First-principles data

Within r2SCAN, V_Si near the 4H-SiC/SiO₂ interface, SiO₂ on both polar faces (0.7 Å into the 4H-SiC from interface 1, the Si face, (0001), of 4H-SiC against SiO2, at a site bonded to 3 C + 1 O) (remark: one site in one model; a metastable level in HSE06; includes a wider rearrangement of the stack; its rebonding leaves an atom further out short of a bond; not converged with the cell's size; a broken-symmetry spin state; the same calculation in HSE06 missed its lab check) is found to have a thermodynamic transition level ε(-1/-2) relative to the 4H-SiC valence band maximum of 1.67 eV.
Within LAK on r²SCAN geometries, a Ga atom (bonded to 5 O; 3.43 Å from the defect) at an O vacancy holding one H (charge +1; as H on metal; the missing O was bonded to 3 In and 1 Zn; nearest metals In at 2.1 Å, In at 2.3 Å, Zn at 2.3 Å, In at 2.4 Å and Zn at 3.2 Å) in amorphous In-Ga-Zn oxide (In:Ga:Zn = 4:2:3) (remark: such values missed their lab check; a learned potential made the glass) is found to have a gallium-71 quadrupolar coupling C_Q of 12.2 MHz.
quicksilver (space group P6/mmm, No. 191) (r2SCAN structure) was studied in PBEsol + Boltzmann transport with a constant relaxation time (remark: the same calculation in r2SCAN missed its lab check on Hall coefficients for a constant mean free path; the lattice has imaginary phonons at 295 K in one or more functionals), where its ordinary RH at 295 K (H ∥ a, low-field limit, negative if electron-like) equals -6.41 ×10⁻¹⁰ m³/C, its 295 K low-field ordinary Hall coefficient (B along c, electrons negative, holes positive) equals -6.17 ×10⁻¹⁰ m³/C and its direction-averaged ordinary low-field Hall coefficient RH at 295 K (negative for electrons) equals -6.33 ×10⁻¹⁰ m³/C.
An isolated 0.41 nm thick (112̄0) slab of elemental ruthenium (space group P6₃/mmc, No. 194) (3 atomic layers, 300 K, current along [1-100]) was studied in PBEsol on rescaled r²SCAN geometries (remark: not checked against measurements; functionals differ widely on its moments), where its ballistic conductance divided by width (Gb/W) equals 5.52 G₀/nm, its ballistic conductance per unit cross-sectional area equals 1.06 ×10¹⁵ S/m², its ballistic conductance per unit area normalised by its bulk value equals 0.747 and its fraction of bulk conductivity at the same constant scattering time equals 0.362.